DFT results

Compound  Symmetry  Method  Compression modulus [GPa]
Mg₃Rh₂PtIn₃  P6̄2m  PBEsol  107
Au₂In₂PbSb  R3m  SevenNet-l3i5 (machine-learned potential)  46
Mg4Zn4S7Se  P3m1  PET-OMat-S+D3(BJ) (machine-learned potential)  65
ZrAu₂Al  P6₃/mmc  PET-OMat-S (machine-learned potential)  133
Sc₂Te₃  Immm  PBEsol  35
Fr₂NaTlF₆  Fm3̄m  PBEsol  36
Rb₂AsPS₄  P1  LDA  17
LaTi₂GaC  P4/mmm  PBEsol  105